{"formula": "WMoGe2Si2", "sg": "P4/mmm, no. 123", "xc": "mBEEF", "density of states within about 0.4 eV of the Fermi level [states/eV per atom]": 0.159}
{"formula": "AuSbTe2", "sg": "Cmmm, no. 65", "case": "I substitutional on Te (I_Te), 1/16 substitution", "xc": "SG4", "density of states within about 0.4 eV of the Fermi level [states/eV per atom]": 0.475}
{"formula": "D019 Ti3In", "sg": "P63/mmc", "case": "As substituting for In, 25% As", "xc": "rSCAN", "density of states within about 0.4 eV of the Fermi level [states/eV per atom]": 1.047}
{"formula": "Pd2CuSn", "sg": "P4/mmm, no. 123", "xc": "GGA-PBEsol", "density of states within about 0.4 eV of the Fermi level [states/eV per atom]": 0.472}
{"formula": "PdNiGe", "sg": "P4/nmm", "case": "Au substituting for Ni, 1 in 8", "xc": "HSE06", "density of states within about 0.4 eV of the Fermi level [states/eV per atom]": 0.239}
{"formula": "Mg3IrZn8", "sg": "P3m1, no. 156", "case": "neutral missing Zn atom (V_Zn) (site 3 of 4), periodic cell with 36 atoms", "xc": "r²SCAN+SOC", "density of states within about 0.4 eV of the Fermi level [states/eV per atom]": 0.241}
{"formula": "Zr4NiCu", "sg": "P4/mcc", "case": "neutral Zr vacancy, 24-atom cell", "xc": "r²SCAN", "density of states within about 0.4 eV of the Fermi level [states/eV per atom]": 1.063}
{"formula": "Ti3As", "sg": "I-4, no. 82", "case": "Ge substitutional on As (Ge_As), dopant: Ge, 25%", "xc": "GGA-PBEsol", "density of states within about 0.4 eV of the Fermi level [states/eV per atom]": 0.949}
{"formula": "Ba2CuPd5O8", "sg": "P-4m2", "xc": "GGA-PBEsol", "density of states within about 0.4 eV of the Fermi level [states/eV per atom]": 0.410, "energy of mixing from BaCu3O4 and BaPd3O4 in the Pm-3n structure [meV/atom]": -9.467}
{"formula": "Ca2Ag3Ga4Al", "sg": "P-4m2, no. 115", "case": "neutral Al antisite on the Ca site (Al_Ca), periodic cell with 30 atoms", "xc": "GGA-PBEsol", "density of states within about 0.4 eV of the Fermi level [states/eV per atom]": 0.399}
{"formula": "SrNi4In2", "sg": "I4/mcm, no. 140", "case": "Al substitutional on In (Al_In), 1/8 substitution", "xc": "HSEsol", "density of states within about 0.4 eV of the Fermi level [states/eV per atom]": 0.488}
{"formula": "Zr2Pt2TeS2Se5", "sg": "Pm, no. 6", "xc": "r²SCAN+rVV10", "density of states within about 0.4 eV of the Fermi level [states/eV per atom]": 0.125, "energy of mixing from Zr2Pt2S3Se5 and Zr2Pt2Te3Se5 in the Pm structure [meV/atom]": 71.44}
{"formula": "Pd9Cu2Bi", "sg": "P4/mmm", "case": "neutral Pd vacancy (site 3 of 4), 24-atom cell", "xc": "r²SCAN", "density of states within about 0.4 eV of the Fermi level [states/eV per atom]": 0.799}
{"formula": "HfTiGaC", "sg": "P-3m1, no. 164", "case": "Ge substitutional on C (Ge_C) (next to 6 Ti), 1/8 substitution", "xc": "r²SCAN", "density of states within about 0.4 eV of the Fermi level [states/eV per atom]": 0.361}
{"formula": "MnFeGe", "sg": "P-62m, no. 189", "case": "neutral missing Mn atom (V_Mn), periodic cell with 27 atoms", "xc": "EV93", "density of states within about 0.4 eV of the Fermi level [states/eV per atom]": 0.737, "spin polarisation near the Fermi level [%]": -35.54, "net spin moment of the cell [μB]": 39.89, "largest spin moment on one atom [μB]": 3.091}
{"formula": "Nb2VW", "sg": "P4/mmm", "case": "Zr substituting for V, 1 in 8", "xc": "GGA-PBEsol", "remark": "not the ground state; doubtful", "density of states within about 0.4 eV of the Fermi level [states/eV per atom]": 1.188}
{"formula": "BaLaAl2Ge2", "sg": "P-3m1", "case": "neutral Al-on-Ge antisite, 54-atom cell", "xc": "HSE06", "remark": "doubtful: the cells may differ in a second way, such as a distortion that only some of them made, so their differences needn't come from the stated change", "density of states within about 0.4 eV of the Fermi level [states/eV per atom]": 0.352}
{"formula": "TiNi3Si8", "sg": "R-3m, no. 166", "xc": "r²SCAN", "density of states within about 0.4 eV of the Fermi level [states/eV per atom]": 0.355}
{"formula": "Sr2PdGe2", "sg": "C2/m, no. 12", "case": "neutral missing Sr atom (V_Sr) (11-fold site), periodic cell with 30 atoms", "xc": "vdW-DF3-opt2", "density of states within about 0.4 eV of the Fermi level [states/eV per atom]": 0.536}
{"formula": "Zr2InAl", "sg": "I-4m2, no. 119", "case": "Cd substitutional on In (Cd_In), dopant: Cd, 20%", "xc": "HISS", "density of states within about 0.4 eV of the Fermi level [states/eV per atom]": 0.435}
{"formula": "PtCu", "sg": "Pmc21", "case": "Al substituting for Pt (next to 9 Cu and 3 Pt), 1 in 12", "xc": "HSE06", "density of states within about 0.4 eV of the Fermi level [states/eV per atom]": 0.362}
{"formula": "A15 Mo3Ge", "sg": "Pm-3n, no. 223", "case": "Zn substitutional on Ge (Zn_Ge), 1/8 substitution", "xc": "HSE06", "density of states within about 0.4 eV of the Fermi level [states/eV per atom]": 0.396}
{"formula": "Ca2Ga7Ge", "sg": "P-4m2, no. 115", "xc": "HSE03", "density of states within about 0.4 eV of the Fermi level [states/eV per atom]": 0.226}
{"formula": "PtPdNi2Ge4", "sg": "Pm, no. 6", "case": "Ga substitutional on Pt (Ga_Pt), 1/4 substitution", "xc": "SCAN+rVV10", "density of states within about 0.4 eV of the Fermi level [states/eV per atom]": 0.346}
{"formula": "Ca4MgAu", "sg": "F-43m", "case": "Cu substituting for Mg, 1 in 4", "xc": "GGA-PBEsol", "density of states within about 0.4 eV of the Fermi level [states/eV per atom]": 0.920}
{"formula": "InSb", "sg": "Cmcm", "xc": "GGA-PBEsol", "density of states within about 0.4 eV of the Fermi level [states/eV per atom]": 0.379}
{"formula": "Ta5VSn2", "sg": "P-4m2, no. 115", "xc": "OFR2", "density of states within about 0.4 eV of the Fermi level [states/eV per atom]": 1.069}
{"formula": "Ru2NiAgAl6", "sg": "Amm2, no. 38", "case": "neutral missing Ru atom (V_Ru) (next to 1 Ag, 9 Al and 4 Ru), periodic cell with 30 atoms", "xc": "GGA-PBEsol", "density of states within about 0.4 eV of the Fermi level [states/eV per atom]": 0.269}
{"formula": "CaHfPd6", "sg": "P4/mmm, no. 123", "xc": "optB88-vdW", "density of states within about 0.4 eV of the Fermi level [states/eV per atom]": 0.580}
{"formula": "Mg2Zr4CN", "sg": "P-3m1, no. 164", "case": "neutral Mg self-interstitial (Mg_i), periodic cell with 32 atoms", "xc": "HSE06", "density of states within about 0.4 eV of the Fermi level [states/eV per atom]": 0.413}
{"formula": "In2AlTe4", "sg": "I-42m, no. 121", "xc": "r²SCAN", "remark": "doubtful: it relaxed to a cell whose proportions differ from the given one's by over 8%", "density of states within about 0.4 eV of the Fermi level [states/eV per atom]": 0.315}
{"formula": "Sc3AgIn2", "sg": "P4/mmm, no. 123", "xc": "r²SCAN", "density of states within about 0.4 eV of the Fermi level [states/eV per atom]": 0.766}